formula; symmetry; system; method; remark; result
MgAgF₄ (magnesium silver fluoride); #14; (001) surface, 8.1 Å film; LDA; -; electron work function 7.21 eV
Al2 Ga2 Ru1 Sc3 Zn1; #38; -; r²SCAN; -; "density 5.222 g/cc; mean nearest-neighbour (NN) spacing 2.620 Å; lattice parameter a 4.157 Å; unit-cell edge length b 11.46 Å; lattice parameter c 6.607 Å; average distance from Al to its 6 nearest neighbors 2.622 Å"
Cu₁₄ZnGe (copper zinc germanide); #38; -; r²SCAN; -; DOS within ~0.4 eV of EF 0.295 states/eV per atom
Sc-Hf-Al compound Sc₄HfAl₂; #166; (10-11) surface, 4.1 Å film; HSE06; -; DOS within ~0.2 eV of EF 1.202 states/eV per atom
ZrTaSi (zirconium tantalum silicide); #139; (001) surface, 7.3 Å film; HSE03; -; calculated band gap 0.00 eV
Fe-Ni-Pt compound FeNiPt; #63; -; GAM; -; magnetic moment per atom 1.42 μB/atom
hexagonal TiB₂; -; -; optB88-vdW; -; DOS within ~0.4 eV of EF 0.145 states/eV per atom
Ge7 Si2 Sn5; #160; V(Sn)[0] (site 5 of 5), 42-atom cell, from the pure elements; rev-vdW-DF2; doubtful: it includes the strain energy of another functional's geometry; defect formation energy -0.49 eV